At the DFT (r2SCAN) level, an In atom (bonded to 5 O; 3.66 Å from the defect) at an O vacancy (charge 0; the missing O was bonded to 2 In and 2 Zn; nearest metals In at 1.5 Å, Zn at 2.3 Å, In at 2.3 Å, Zn at 3.3 Å and Ga at 3.4 Å) in low-density amorphous structure of InGaZnO₄ at 5.24 grams per cubic centimetre (remark: such values missed their lab check, which had only other elements; a learned potential made the glass) shows a QCC C_Q for In-115 of 185 MHz and a quadrupolar asymmetry parameter η_Q of 0.84.